Simulation summary

P_i in MgZnSe2 (magnesium zinc selenide) (P-4m2, no. 115) (an ordered alloy) was studied in DD-RSH-CAM, where its nearest-neighbour distance dNN of P (neighbour: Se), charge +1 equals 2.29 angstrom, its nearest-neighbour distance dNN of P (neighbour: Se), charge 0 equals 2.21 angstrom and its nearest-neighbour distance dNN of P (neighbour: Zn), charge -1 equals 2.27 angstrom.